Task: estimate the HSE06 result for a 2D sheet of Mo3SeS5 (remark: doubtful).
Answer: electron affinity 3.8 eV

Task: estimate the revPBE result for a 2D sheet of Sb2S3 in R-3m (layer number N = 1).
Answer: electron affinity 4.9 eV

Task: estimate the SCAN result for the (10-10) surface of hexagonal LiZnSb in P63mc (11.6 Å film).
Answer: electron affinity 4.0 eV

Task: estimate the LDA result for a 2D sheet of 3R-MoSSe (2 layers thick) (remark: doubtful).
Answer: electron affinity 5.2 eV

Q: What does PBE give for a 2D sheet of Cr2BrCl5 (remark: doubtful)?
A: The electron affinity is 4.5 eV.

Q: What does PW91 give for the GaAl2P3(010) surface in Imm2 (17.4-Å-thick slab)?
A: The electron affinity is 4.4 eV.

Task: estimate the HSE06@PBE result for the GaAlP2(11-20) surface in R3m (7.8-Å-thick slab).
Answer: electron affinity 4.0 eV

Task: estimate the r2SCAN+D3(BJ) result for a 2D sheet of delta-GaSe (2 layers thick).
Answer: electron affinity 3.6 eV
Experiment gives GaSe (phase not stated) an electron affinity of 3.35 eV.

Task: estimate the rSCAN result for a sheet of WMoTe4 in Pmma (2 layers).
Answer: electron affinity 3.9 eV

Q: What does LDA give for a (10-10) thin film of InGaAlAs3 (~7 Å thick, indexed on the ordered crystal's axes, outermost As replaced by P)?
A: The electron affinity is 4.3 eV.

Q: What does LAK give for the Al5PAs3Sb(11-20) surface in R3m (8.2-Å-thick slab)?
A: The electron affinity is 4.0 eV.

Q: What does PBE+D3 give for the CdInAlO4(11-20) surface in R3m (8.3-Å-thick slab)?
A: The electron affinity is 4.6 eV.